First-principles data

Crystal, Symmetry, System, Theory, Remark, Result
SiC, P63mc, "single Shockley stacking fault (4,2) on (0001), 6H polytype, Zhdanov numbers counted towards the Si face, under 3% compressive strain along the plane's normal, counting the work against that constant stress, repeated every 44 Å", r²SCAN, not checked against measurements; a shift away from the gap comes only from the repetition, calculated BGN 0.235 eV; valence-band offset relative to the perfect crystal (positive when the edge is higher) -0.009 eV; conduction band minimum relative to that of the pristine bulk -0.244 eV
amorphous indium gallium oxide with an atomic In:Ga ratio of 1:2, -, "O atom (neighbours Ga at 1.79 Å (which has 3 O), In at 2.12 Å (5 O), In at 2.22 Å (7 O); 2.72 Å from the defect) at an O vacancy (charge +1; the missing O was bonded to 2 Ga; nearest metals Ga at 1.7 Å, Ga at 1.9 Å, Ga at 2.6 Å, In at 3.3 Å and In at 3.6 Å)", r²SCAN, not checked against measurements; a learned potential made the glass; this form is never the stable one in HSE06, one-third of the trace of the ¹⁷O hyperfine tensor -45.4 MHz; ¹⁷O hyperfine tensor eigenvalue closest to zero -29.9 MHz; intermediate-magnitude principal value of the ¹⁷O hyperfine tensor -30.7 MHz; largest-magnitude principal value of the ¹⁷O hyperfine tensor -75.6 MHz
gas-phase reaction SiH3(NSi2H6) + NH3 → SiH3(NH2) + disilazane, -, NSi2H6: disilylamido, CCSD(T)//PBE0-D3(BJ), not checked against measurements; the barrier from the reactants' complex may be much higher, one-step activation enthalpy at 298 K relative to the separated reactants 123.8 kJ mol⁻¹
rhombohedral BaTiO3, R3m, B on O's site, HSE, an unsure finite-size correction, "ZPL position for hole capture by a center of charge +4 3.14 eV; lattice relaxation energy for hole capture by the +4 charge state 0.92 eV; average phonon energy ⟨ħω⟩ for hole trapping at a defect of charge +4 80 meV; Huang–Rhys factor S (lower bound, hole capture, q = +4) 11.4; classical hole capture barrier (q = +4) 1.35 eV; vertical emission energy for radiative hole capture by the +4 state 2.22 eV"